DFT results

optPBE-vdW predicts that tellurium-site selenium (Se_Te) (3-fold site) in hexagonal Sb2Te (8.33% Se) (remark: doubtful) has a density of states within about 0.4 eV of the Fermi level of 0.162 states/eV per atom. r2SCAN meta-GGA gives titanium-site hafnium (Hf_Ti) in AlWTi2 [Fm-3m, no. 225] (1 in 16) a substitution energy of 0.40 eV. r2SCAN+rVV10 gives oxygen-site chlorine (Cl_O) (site 1 of 7) in α-sodium bichromate (1 in 28) a calculated gap between filled and empty levels of 1.276 eV. DFT (PBEsol) predicts that the WTa (311) surface [Fd-3m, no. 227] (3.9 Å film) has a surface energy of 3.50 J/m2. HSE06 hybrid DFT predicts that AuBaGe [P6_3/mmc, no. 194] has a density of states within about 0.4 eV of the Fermi level of 0.644 states/eV per atom. optB88-vdW predicts that a neutral phosphorus vacancy defect (Vac_P) (8-fold site) in Rh4CaP3 [P4/mmm, no. 123] (32-atom cell) has a density of states within about 0.4 eV of the Fermi level of 0.341 states/eV per atom. r2SCAN+rVV10 predicts that a neutral Cr-on-Sc antisite in ScVCr2O6 [R3] (40-atom cell, from the pure elements) (remark: doubtful: it includes the strain energy of another functional's geometry) has a formation energy of 3.43 eV. MACE-MPA-0 (machine-learned potential) predicts that V2WSi3Ge3 [C2] has a shear modulus (Hill average) of 134.3 GPa, a Young's modulus (Hill average) of 329.4 GPa, a highest zone-centre vibration of the computed cell of 350.4 cm⁻¹, an energy of mixing from V2WSi6 and V2WGe6 in the C222 structure of 28.77 meV/atom, a Poisson's ratio (Hill average) of 0.226 and a longitudinal speed of sound in a polycrystal of 6.942 km/s. DFT (PBEsol) predicts that Pt2GeSi [Pmma] has a lattice constant a of 4.898 Å, a lattice constant b of 4.902 Å, a lattice constant c of 5.009 Å, a density of 13.56 g/cm³, a mean distance to the nearest neighbour of 2.483 Å and a shortest distance between two atoms of 2.479 Å. WC gives a (010) film of TiNi5 (about 10 Å thick, with Pd for the outermost Ni) a calculated band gap of 0.00 eV. r2SCAN meta-GGA predicts that neutral antisite nickel on the gallium sublattice (Ni_Ga) in Ga2Ni3La2 [P2_1/m, no. 11] (28-atom cell) has a density of states within about 0.4 eV of the Fermi level of 0.666 states/eV per atom. HSE06 hybrid DFT predicts that the tetragonal thallium monosulfide (100) surface [I4/mcm, no. 140] (7.7 Å film) has a calculated band gap of 2.13 eV. Experiment gives bulk TlS (I4/mcm) a band gap of 0.9 eV. HISS predicts that the PtSnGe (110) surface [F-43m, no. 216] (6.6 Å film) has a calculated band gap of 0.00 eV. r2SCAN+SOC gives the IrSr2N2 (001) surface [I4/mmm, no. 139] (18.6 Å film) a surface energy of 0.77 J/m2. r2SCAN+D3(BJ) gives sulfur-site arsenic (As_S) (next to 3 Pt) in Pt2ZrS2Se4 [P3m1, no. 156] (25% As) a density of states within about 0.4 eV of the Fermi level of 0.216 states/eV per atom. DFT-LDA gives NiCu3PdSc [R3m, no. 160] (remark: doubtful: it includes the strain energy of another functional's geometry) a formation energy of -0.36 eV/atom.